Calculated properties

monoclinic Li2Ga2Se3Te [C2, No. 5] (on the lattice of Li2Ga2S3Te) was studied in PBEsol, where its elastic Debye temperature equals 202.2 K. cubic Co7Cu intermetallic [Fm-3m, No. 225] (on the lattice of Pd7Cu) was studied in PBEsol+SOC, where its density of states within about 0.2 eV of the Fermi level equals 1.659 states/eV per atom, its largest spin moment on one atom equals 1.855 μB and its largest orbital moment on one atom, in size equals 0.126 μB.